HSE06 with spin-orbit coupling where it matters, over all directions predicts that GaGeSe [R-3m] has a conduction-band effective mass of 0.12 m_e. HSE06 with spin-orbit coupling where it matters, over all directions predicts that Sn2IF3 [C222_1] has a conduction-band effective mass of 0.50 m_e. r2SCAN+rVV10, without spin-orbit coupling, over all directions gives ZrSnF6 [P2/c] a conduction-band effective mass of 1.48 m_e. HSE06 with spin-orbit coupling where it matters, over all directions predicts that Zn2GaO2N [P6_3mc] has a conduction-band effective mass of 0.24 m_e. HSE06 with spin-orbit coupling where it matters, over all directions gives BaAu2GeSe4 [I222] a conduction-band effective mass of 0.45 m_e. HSE06 with spin-orbit coupling where it matters, over all directions predicts that Ag2CdSiS4 [Pc] (carriers: electrons) has a conduction-band effective mass of 0.23 m_e. r2SCAN+rVV10, without spin-orbit coupling, over all directions predicts that CdClF [P4/nmm] has a conduction-band effective mass of 0.28 m_e. DFT (r2SCAN) gives Ga2AlAsTe3 [Cm] a conduction-band effective mass of 0.17 m_e. r2SCAN+rVV10, without spin-orbit coupling, over all directions predicts that PbLu2S4 [Pnma] has a conduction-band effective mass of 0.97 m_e. r2SCAN+rVV10, without spin-orbit coupling, over all directions gives inverse perovskite Sr3GeO [Pnma] a conduction-band effective mass of 0.25 m_e. HSE06 with spin-orbit coupling where it matters, over all directions predicts that Sm6MgGe2S14 [P3] (remark: without spin-orbit coupling) has a conduction-band effective mass of 0.81 m_e. r2SCAN+rVV10, without spin-orbit coupling, over all directions gives ordered Hf0.5Zr0.5S3 [Pm] a conduction-band effective mass of 0.76 m_e. r2SCAN+rVV10, without spin-orbit coupling, over all directions predicts that elpasolite Cs2NaBiBr6 has a conduction-band effective mass of 0.47 m_e. r2SCAN+rVV10 gives Ba2In2Se5 [Pbca] a conduction-band effective mass of 0.30 m_e. HSE06 with spin-orbit coupling where it matters, over all directions predicts that MgMoN2 [P63/mmc] has a conduction-band effective mass of 0.55 m_e. HSE06 with spin-orbit coupling where it matters, over all directions predicts that MgGa2SiN4 [Pmn2_1] has a conduction-band effective mass of 0.29 m_e.